Computed values

ωB97X-D3(BJ) run on gaseous NHCl2⁺, doublet, cation of: dichloroamine finished: Hirshfeld partial charge on nitrogen = 0.07 e, Hirshfeld partial charge on hydrogen = 0.24 e, q_Hirshfeld per Cl atom = 0.35 e, Hirshfeld spin population on the N atom = 0.50, Hirshfeld spin population on the H atom = 0.02, Hirshfeld spin population on each Cl atom = 0.24